Simulation summary

Formula	Space group	Case	Method	Remark	Result
amorphous Ga-Zn mixed oxide with a molar Ga-to-Zn ratio of 1:1	-	O atom (neighbours Ga at 1.82 Å (which has 4 O), Zn at 1.93 Å (4 O), Zn at 1.97 Å (3 O); 3.02 Å from the defect) at interstitial H (charge -1; as H on metal; nearest metals Zn at 1.6 Å, Zn at 1.8 Å, Ga at 2.8 Å, Zn at 2.9 Å and Zn at 2.9 Å)	LAK ΔSCF on r2SCAN geometries	not checked against measurements; a learned potential made the glass; usually not the lowest form at this charge; without the cell's charged background, about 0.2 eV higher per unit of positive charge	oxygen 1s core-level binding energy minus its mean value in the film without defects -0.61 eV
amorphous 1:2:1 indium-gallium-zinc oxide	-	O atom (neighbours Ga at 1.81 Å (which has 4 O), Zn at 1.87 Å (3 O), In at 2.08 Å (5 O); 2.71 Å from the defect) at an O vacancy (charge 0; the missing O was bonded to 1 In, 1 Ga and 1 Zn; nearest metals Ga at 1.7 Å, In at 1.8 Å, Zn at 1.9 Å, Ga at 3.7 Å and In at 4.0 Å)	LAK ΔSCF on r2SCAN geometries	not checked against measurements; a learned potential made the glass	oxygen 1s core-level binding energy minus its mean value in the film without defects -0.34 eV
a-HfO2/a-InGaZn4O7 stack	-	O atom (bonded to 1 Ga at 1.88 Å, 1 In at 2.13 Å and 1 Hf at 2.15 Å; bonded to the added Hf; 3.3 Å into the amorphous InGaZn4O7 from the interface) at Hf on Zn's site with added H (charge +3; 3.5 Å into the amorphous InGaZn4O7 from the interface) in a stack	HSE06 ΔSCF	atoms' shifts narrowly missed their lab check; one small model of the interface; includes a wider rearrangement of the stack	O 1s chemical shift from the average binding energy in the bulk-like region of the amorphous InGaZn4O7 in the absence of the defect 0.47 eV
baddeleyite-type HfO2	-	Nb–Mg defect pair (Nb_Hf–Mg_Hf), charge -1, atom: O with 1 Nb at 1.87 Å, 1 Hf at 2.08 Å and 1 Mg at 2.27 Å, 1.9 Å from the defect	PBEsol ΔSCF on r2SCAN geometries	such values missed their lab check	O 1s XPS chemical shift vs. the equivalent site in the defect-free crystal -0.10 eV; ΔE_B(O 1s) relative to the perfect-crystal O site average -0.33 eV
nitrided SiO2 on the 4H-SiC{0001} faces	-	O atom (bonded to 2 Si at 1.59 to 1.60 Å with an angle of 139°; 4.8 Å from the defect's centre; 3.5 Å into the amorphous SiO2 from the interface at the C face (000-1) of 4H-SiC) at an O vacancy (charge 0; 4.3 Å into the amorphous SiO2 from the interface at the C face (000-1) of 4H-SiC) in a stack	r2SCAN ΔSCF on HSE06 geometries	atoms' shifts narrowly missed their lab check; one small model of the interface	O 1s chemical shift from the average binding energy in the bulk-like region of the amorphous SiO2 in the absence of the defect -0.14 eV
amorphous 1:1:2 indium-gallium-zinc oxide	-	O atom (neighbours Ga at 1.82 Å (which has 4 O), Zn at 1.93 Å (4 O), Ga at 1.93 Å (4 O); 2.91 Å from the defect) at an O vacancy (charge 0; the missing O was bonded to 2 In and 1 Ga; nearest metals Ga at 1.5 Å, In at 1.7 Å, In at 2.2 Å, Ga at 3.3 Å and Ga at 3.5 Å)	HSE06 ΔSCF on r2SCAN geometries	not checked against measurements; a learned potential made the glass	oxygen 1s core-level binding energy minus its mean value in the film without defects 0.21 eV
a-ZrO2/a-Al2O3 stack	-	O atom (bonded to 4 Zr at 2.08 to 2.36 Å; 2.3 Å from the defect's centre; 5.9 Å into the amorphous ZrO2 from the interface) at an O vacancy (charge 0; 5.6 Å into the amorphous ZrO2 from the interface) in a stack	r2SCAN ΔSCF on HSE06 geometries	atoms' shifts narrowly missed their lab check; one small model of the interface	O 1s binding energy shift with respect to the same atom without the defect 0.07 eV
amorphous Ga2O3	-	O atom (neighbours Ga at 1.83 Å (which has 4 O), Ga at 1.89 Å (4 O), Ga at 1.98 Å (5 O); 2.41 Å from the defect) at interstitial H (charge -1; as H on metal; nearest metals Ga at 1.6 Å, Ga at 1.8 Å, Ga at 3.3 Å, Ga at 3.3 Å and Ga at 3.4 Å)	r2SCAN ΔSCF	not checked against measurements; a learned potential made the glass; usually not the lowest form at this charge; without the cell's charged background, about 0.2 eV higher per unit of positive charge	oxygen 1s core-level binding energy minus its mean value in the film without defects -0.35 eV
amorphous 5:1:3 indium-gallium-zinc oxide	-	O atom (neighbours Ga at 1.90 Å (which has 4 O), Zn at 1.91 Å (4 O), In at 2.13 Å (6 O), Ga at 2.25 Å (5 O)), defect-free, quenched sample 6	r2SCAN ΔSCF	not checked against measurements; a learned potential made the glass	oxygen 1s core-level binding energy minus its mean value in the film without defects 0.02 eV
HfZrO4	Pc	N on O's site next to Ti on Hf's site, polar orthorhombic phase, Hf and Zr in alternate (001) planes, charge +3, on the O site with 2 Hf at 2.04 to 2.13 Å and 1 Zr at 2.17 Å, atom: O with 1 N at 1.45 Å, 1 Ti at 1.99 Å, 1 Zr at 2.42 Å and 1 Hf at 2.77 Å, 1.5 Å from the defect	r2SCAN ΔSCF	such values missed their lab check	O 1s XPS chemical shift vs. the equivalent site in the defect-free crystal 2.85 eV; ΔE_B(O 1s) relative to the perfect-crystal O site average 2.63 eV; initial-state contribution to the O 1s core-level shift relative to the same site in the perfect crystal 2.96 eV; core-hole screening component of the oxygen 1s XPS chemical shift vs. the same crystallographic site in the defect-free crystal -0.11 eV
metal-insulator-metal stack of monoclinic (010) HfO2 with (001) TiN electrodes	-	O atom (bonded to 2 Hf at 2.00 to 2.09 Å and 1 Ti at 2.02 Å; 2.7 Å from the defect's centre; 2.0 Å into the monoclinic HfO2(010) from the electrode's outer plane) at an O vacancy (2.2 Å into the monoclinic HfO2(010) from the electrode's outer plane) in a stack	r2SCAN ΔSCF	atoms' shifts narrowly missed their lab check; one small model of the interface; the stack has a lower, rebuilt form; the shift's zero is unsure by a few tenths of an eV	BE(O 1s) − mean BE(O 1s in defect-free monoclinic HfO2(010), 3–5.5 Å from the metal) -0.65 eV
hexagonal La2O3	P-3m1	H–Y defect pair (H_i–Y_La), charge +1, atom: O with 1 H at 0.98 Å, 5 La at 2.71 to 2.93 Å, 1 O at 2.87 Å and 1 Y at 3.09 Å, 1.0 Å from the defect	PBEsol ΔSCF on r2SCAN geometries	such values missed their lab check	O 1s XPS chemical shift vs. the equivalent site in the defect-free crystal 2.48 eV; ΔE_B(O 1s) relative to the perfect-crystal O site average 2.22 eV
HfO2 layer on the (001) surface of silicon	-	O atom (bonded to 1 Si at 1.63 Å and 1 Hf at 2.07 Å with an angle of 137°; 3.6 Å from the defect's centre; 0.9 Å into the amorphous HfO2 from the interface) at a Si dangling bond (backed by three Si) with added Cl (charge 0; at the interface) in a stack	HSE06 ΔSCF	atoms' shifts narrowly missed their lab check; one small model of the interface	O 1s chemical shift from the average binding energy in the bulk-like region of the amorphous HfO2 in the absence of the defect 0.35 eV
Al2O3-covered 4H-SiC(0001)	-	O atom (bonded to 1 Si at 1.67 Å and 1 Al at 1.77 Å with an angle of 127°; 2.3 Å from the defect's centre; 0.9 Å into the amorphous Al2O3 from the interface at the Si face (0001) of 4H-SiC) at an O vacancy (charge +2; 2.9 Å into the amorphous Al2O3 from the interface at the Si face (0001) of 4H-SiC) in a stack	HSE06 ΔSCF	atoms' shifts narrowly missed their lab check; one small model of the interface; includes a wider rearrangement of the stack; atoms move off their sites	O 1s chemical shift from the average binding energy in the bulk-like region of the amorphous Al2O3 in the absence of the defect -0.53 eV
clean Cu(111) surface	-	O atom (bonded to 3 Cu of the surface) of the adsorbed product of the step MoO2Cl2 → MoOCl2* + O*, coverage 1.14 per nm²	r2SCAN ΔSCF on r2SCAN+rVV10 geometries	not checked against measurements; not fully relaxed in its magnetic state; the product may have lower forms	O 1s BE shift (after adding the work function of the surface without adsorbates, reference: O attached to Mo in MoO2Cl2 vapor) -4.83 eV; O 1s BE shift, initial-state part (adsorbate-free surface WF added, reference: O bonded to Mo in gas-phase MoO2Cl2) -1.47 eV; O 1s BE shift due to final-state effects, referenced to O bound to Mo in MoO2Cl2 vapor (WF of the adsorbate-free surface added to the BE) -3.36 eV
bare TiO2 anatase (101) surface	-	O atom (bonded to C, and to Ti of the surface) of intact adsorbed CF3COOH, coverage 0.86 per nm²	PBEsol ΔSCF on r2SCAN+rVV10 geometries	not checked against measurements	O 1s binding energy shift relative to O bonded to C in gas-phase CF3COOH -1.28 eV
amorphous Ga-Zn oxide (Ga:Zn = 1:2)	-	O atom (neighbours Ga at 1.85 Å (which has 3 O), Ga at 1.90 Å (4 O), Ga at 1.90 Å (4 O); 1.91 Å from the defect) at an O vacancy holding one H (charge +1; as H on metal; the missing O was bonded to 3 Ga; nearest metals Ga at 1.8 Å, Ga at 1.9 Å, Ga at 2.5 Å, Zn at 3.4 Å and Zn at 3.6 Å)	HSE06 ΔSCF on r2SCAN geometries	not checked against measurements; a learned potential made the glass; includes a lasting rearrangement of the glass; without the cell's charged background, about 0.2 eV higher per unit of positive charge	oxygen 1s core-level binding energy minus its mean value in the film without defects 1.02 eV
a-Al2O3/a-InGaZnO4 stack	-	O atom (bonded to 1 Ga at 1.81 Å, 1 Zn at 1.91 Å and 1 In at 2.21 Å; 5.6 Å from the defect's centre; 1.7 Å into the amorphous InGaZnO4 from the interface) at an O vacancy with added 2 H (charge +4; 1.9 Å into the amorphous InGaZnO4 from the interface) in a stack	PBEsol ΔSCF on HSE06 geometries	atoms' shifts narrowly missed their lab check; one small model of the interface; includes a wider rearrangement of the stack; atoms move off their sites; the passivant doesn't stay bonded at the defect	O 1s chemical shift from the average binding energy in the bulk-like region of the amorphous InGaZnO4 in the absence of the defect 0.31 eV; O 1s initial-state shift with respect to the average binding energy in the interior of the amorphous InGaZnO4 without the defect 0.08 eV; screening contribution to the O 1s binding-energy shift with respect to the average inside the a-InGaZnO4 without the defect 0.23 eV
SiO2 layer on the (001) surface of silicon	-	O atom (bonded to 2 Si at 1.64 to 1.66 Å with an angle of 154°; 2.2 Å from the defect's centre; 0.5 Å into the amorphous SiO2 from the interface) at a regular Si-Si bond with added F (charge -1; 0.3 Å into the amorphous SiO2 from the interface) in a stack	r2SCAN ΔSCF on HSE06 geometries	atoms' shifts narrowly missed their lab check; one small model of the interface; the passivant doesn't stay bonded at the defect	O 1s chemical shift from the average binding energy in the bulk-like region of the amorphous SiO2 in the absence of the defect -1.47 eV
amorphous 2:1:1 indium-gallium-zinc oxide	-	O atom (neighbours In at 2.07 Å (which has 7 O), In at 2.11 Å (5 O), In at 2.11 Å (5 O); 2.39 Å from the defect) at an O vacancy holding one H (charge -1; as H on metal; the missing O was bonded to 1 In, 2 Ga and 1 Zn; nearest metals Ga at 1.6 Å, Ga at 1.6 Å, Zn at 2.1 Å, In at 2.1 Å and In at 3.7 Å)	LAK ΔSCF on r2SCAN geometries	not checked against measurements; a learned potential made the glass; it may ionize in a larger cell; metals trap two of the electrons, and in HSE06 such forms are almost never as stable as charge +1; without the cell's charged background, about 0.2 eV higher per unit of positive charge	oxygen 1s core-level binding energy minus its mean value in the film without defects -0.37 eV
amorphous Ga-Zn mixed oxide with a molar Ga-to-Zn ratio of 2:1	-	O atom (neighbours Ga at 1.82 Å (which has 4 O), Ga at 1.94 Å (4 O), Zn at 2.02 Å (5 O); 3.71 Å from the defect) at interstitial H (charge -1; as H on metal; nearest metals Zn at 1.6 Å, Ga at 1.8 Å, Ga at 2.9 Å, Zn at 3.1 Å and Zn at 3.2 Å)	LAK ΔSCF on r2SCAN geometries	not checked against measurements; a learned potential made the glass; usually not the lowest form at this charge; without the cell's charged background, about 0.2 eV higher per unit of positive charge	oxygen 1s core-level binding energy minus its mean value in the film without defects -0.62 eV
a-SiO2 on a-InGaZnO4 (model 2)	-	O atom (bonded to 1 Si at 1.62 Å and 2 In at 2.04 to 2.36 Å; 3.1 Å from the defect's centre; 0.5 Å into the amorphous InGaZnO4 from the interface) at an O vacancy with added 2 H (charge +2; 1.1 Å into the amorphous SiO2 from the interface) in a stack	HSE06 ΔSCF	atoms' shifts narrowly missed their lab check; one small model of the interface	O 1s binding energy shift with respect to the same atom without the defect 1.05 eV
a-HfO2/a-InGa3Zn2O8 stack	-	O atom (bonded to 1 H at 0.96 Å, 1 Ga at 1.86 Å and 1 Zn at 2.02 Å; bonded to the added H; 0.4 Å into the amorphous InGa3Zn2O8 from the interface) at Si on Ga's site with added H (charge +2; 1.8 Å into the amorphous InGa3Zn2O8 from the interface) in a stack	HSE06 ΔSCF	atoms' shifts narrowly missed their lab check; one small model of the interface; includes a wider rearrangement of the stack	O 1s chemical shift from the average binding energy in the bulk-like region of the amorphous InGa3Zn2O8 in the absence of the defect 1.85 eV
Hf0.5Zr0.5O2/SiO2/(001) Si heterostructure	-	O atom (bonded to 1 Zr at 2.07 Å and 2 Hf at 2.17 to 2.19 Å; 4.1 Å from the defect's centre; 4.3 Å into the amorphous Hf0.5Zr0.5O2 from the SiO2/Hf0.5Zr0.5O2 interface nearest the channel's upper face) at interstitial H (charge -1; 4.7 Å into the amorphous Hf0.5Zr0.5O2 from the SiO2/Hf0.5Zr0.5O2 interface nearest the channel's lower face) in a stack	r2SCAN ΔSCF on HSE06 geometries	atoms' shifts narrowly missed their lab check; one small model of the interface; includes this model's interface dipole	shift in the oxygen 1s binding energy from its average in the interior of the amorphous SiO2 on the channel's upper face in the structure without the defect -1.91 eV
cubic Y2O3	-	vacancy–Zr defect pair (V_O–Zr_Y), charge +1, on the Y site with 6 O at 2.25 to 2.33 Å, atom: O with 1 Zr at 2.08 Å and 3 Y at 2.33 to 2.39 Å, 2.1 Å from the defect	HSE06 ΔSCF on r2SCAN geometries	such values missed their lab check	O 1s binding energy shift with respect to the pristine bulk 0.58 eV
amorphous In-Ga mixed oxide with a molar In-to-Ga ratio of 2:1	-	hydroxyl's O at interstitial H (charge +1)	r2SCAN ΔSCF	a learned potential made the glass; without the cell's charged background, about 0.2 eV higher per unit of positive charge; some sites include a lasting rearrangement of the glass	ΔE_B(O 1s) averaged over the 3 sites with a first coordination shell of 1 In and 1 Ga, measured from the mean O value in the film without defects 1.41 eV; ΔE_B(O 1s) averaged over the 7 sites with a first coordination shell of 1 In and 2 Ga, measured from the mean O value in the film without defects 1.68 eV
pristine (0001) facet of β-phase Si3N4	-	O atom (bonded to C and Si; one of 2 alike) of intact adsorbed Si(OEt)4, coverage 0.67 per nm²	HSE06 ΔSCF on r2SCAN+rVV10 geometries	not checked against measurements; the surface is metastable, as it has a lower form; partly dissociated, with a bond stretched by over 18%	O 1s core-level shift relative to O bonded to C and Si in gas-phase TEOS 0.23 eV
m-ZrO2	-	Sc–Cl defect pair (Sc_Zr–Cl_O), charge 0, on the O site with 3 Zr at 2.05 to 2.16 Å, atom: O with 3 Zr at 2.15 to 2.26 Å and 1 Sc at 2.20 Å, 2.2 Å from the defect	r2SCAN ΔSCF	such values missed their lab check	O 1s XPS chemical shift vs. the equivalent site in the defect-free crystal -0.31 eV; ΔE_B(O 1s) relative to the perfect-crystal O site average -0.09 eV; initial-state contribution to the O 1s core-level shift relative to the same site in the perfect crystal -0.28 eV; core-hole screening component of the oxygen 1s XPS chemical shift vs. the same crystallographic site in the defect-free crystal -0.03 eV
amorphous In-Ga mixed oxide with a molar In-to-Ga ratio of 1:5	-	O atom (neighbours Ga at 1.88 Å (which has 4 O), Ga at 1.92 Å (4 O), In at 2.25 Å (5 O); H at 2.25 Å; 2.25 Å from the defect) at interstitial H (charge -1; as H on metal; nearest metals Ga at 1.7 Å, In at 1.8 Å, Ga at 2.3 Å, In at 2.8 Å and Ga at 3.6 Å)	r2SCAN ΔSCF	not checked against measurements; a learned potential made the glass; usually not the lowest form at this charge; without the cell's charged background, about 0.2 eV higher per unit of positive charge	oxygen 1s core-level binding energy minus its mean value in the film without defects -0.40 eV
a-Al2O3/a-SiO2 stack	-	O atom (bonded to 2 Al at 1.71 to 1.72 Å with an angle of 167°; 3.3 Å from the defect's centre; 4.7 Å into the amorphous Al2O3 from the interface) at an O vacancy with added 2 H (charge +4; 2.0 Å into the amorphous Al2O3 from the interface) in a stack	HSE06 ΔSCF	atoms' shifts narrowly missed their lab check; one small model of the interface; includes a wider rearrangement of the stack; an unsure alignment; atoms move off their sites; the passivant doesn't stay bonded at the defect	O 1s chemical shift from the average binding energy in the bulk-like region of the amorphous Al2O3 in the absence of the defect 1.30 eV
amorphous In-Zn mixed oxide with a molar In-to-Zn ratio of 1:1	-	O atom (neighbours In at 2.07 Å (which has 5 O), In at 2.21 Å (6 O), In at 2.26 Å (6 O), In at 2.51 Å (5 O); 2.67 Å from the defect) at an O vacancy (charge 0; the missing O was bonded to 4 In; nearest metals In at 1.4 Å, In at 2.0 Å, In at 2.4 Å, In at 2.5 Å and Zn at 3.3 Å)	LAK ΔSCF on r2SCAN geometries	not checked against measurements; a learned potential made the glass	oxygen 1s core-level binding energy minus its mean value in the film without defects -0.23 eV
amorphous In-Ga-Zn oxide (In:Ga:Zn = 3:1:1)	-	O atom (neighbours In at 2.09 Å (which has 6 O), In at 2.21 Å (5 O), In at 2.22 Å (6 O), Zn at 2.37 Å (5 O); 2.62 Å from the defect) at an O vacancy with one H 2.2 Å away (charge -1; as H on metal; the missing O was bonded to 2 In and 1 Zn; the metals nearest to the vacant site are In at 1.6 Å, Zn at 1.7 Å, In at 2.4 Å, Ga at 3.3 Å and In at 3.5 Å)	r2SCAN ΔSCF	not checked against measurements; a learned potential made the glass; it may ionize in a larger cell; metals trap two of the electrons, and in HSE06 such forms are almost never as stable as charge +1; without the cell's charged background, about 0.2 eV higher per unit of positive charge	oxygen 1s core-level binding energy minus its mean value in the film without defects -0.64 eV